DFT results

A surface Ir atom (bonded to 9 Ir, and to C and B of the adsorbate; 0.2 Å above the adsorbate-free surface's top heavy atom) beside reacted BMe3 (split into C2H6B (on Ir) and CH3 (on Ir)) on bare Ir(111) (coverage 0.98 per nm²) was studied in r2SCAN ΔSCF on r2SCAN+rVV10 geometries (remark: its lab check passed, but had no case like this; other products may be lower), where its Ir 4f7/2 binding energy (referenced to the Fermi level, calibrated to one measured line) equals 60.56 eV, its ΔBE(Ir 4f7/2) vs. the substrate peak equals -0.25 eV, its initial-state component of the Ir 4f7/2 binding energy shift with respect to the substrate line equals -0.43 eV and its final-state term of ΔE_B(Ir 4f7/2) relative to the substrate peak equals 0.18 eV.